When SrCaMgBi2 in Cmc21, #36 is calculated with r2SCAN+rVV10, the formation energy is -0.96 eV/atom.
We ran r2SCAN+U with independent particles and r2SCAN+U's gap, where absorption reaches 1 per μm on MgV4O10 in P-1 (remark: by direct transitions alone, 0.38 eV above the indirect gap) and found that its photon energy at α = 1 × 10⁴ cm⁻¹ is 1.53 eV.
When Pb4SnTe5 in R-3m, #166 is calculated with r2SCAN meta-GGA, the electronic dielectric constant is 26.83.
When LiInSn2Se6 in Cc, #9 is calculated with HSEsol, the electronic dielectric constant is 5.59, the min ω_opt(Γ) is 30 cm⁻¹ and the frequency of the highest optical mode at the Γ point (LO–TO splitting included) is 281 cm⁻¹.
We ran r2SCAN meta-GGA on a (10-12)-oriented surface of BaMg2P2 in P-3m1, #164 and found that its γ_surf is 0.72 J/m2.
When ScNb2B6 in P6/mmm is calculated with r2SCAN meta-GGA, the K_0 is 265 GPa.
When Ba2V3O9 in P21, #4 is calculated with r2SCAN+U, the largest atomic magnetic moment is 0.72 μ_B, the net magnetization is 0.00 T and the energy gain of the FM state over the most stable alternative spin configuration is -2 meV per magnetic atom.
We ran DD-r2SCANH with spin-orbit coupling on Sb3AsS6 in Pmc21, #26 and found that its computed band gap is 1.42 eV.
We ran r2SCAN meta-GGA on MoSi in P213, #198 and found that its volume is 14.3 Å^3/atom.
When CaYO2(O2) in Cm, #8 is calculated with r2SCAN meta-GGA, the modulus of rigidity is 24 GPa and the Young's modulus E is 67 GPa.
We ran rev-vdW-DF2 on PtSbTe in P213 (remark: with spin-orbit coupling) and found that its energy above the lowest-energy combination of other phases is 41 meV atom⁻¹.
When Fe4B in Pm-3m, #221 is calculated with r2SCAN meta-GGA, the computed band gap is 0.00 eV.
When ZnGeAsP in Cc, #9 (temperature: 300) is calculated with r2SCAN meta-GGA, the lattice contribution to the c-axis thermal conductivity at 300 K from Boltzmann transport theory at the r2SCAN level is 21.32 W m-1 K-1.
We ran anisotropic Eliashberg theory in r2SCAN on Ba2Ni5Si4 in C2/m, #12 and found that its anisotropic Eliashberg T_c (r2SCAN) is 1.6 K.
We ran r2SCAN+rVV10 on Al4Te3S in P63mc, #186 and found that its volume is 28.8 Å^3/atom.
When SrPtO3 in Cmcm, #63 is calculated with HSE06 hybrid DFT, the computed direct band gap is 2.89 eV, the mass density is 8.91 g/cm³ and the energy above the lowest-energy combination of other phases is 21 meV atom⁻¹.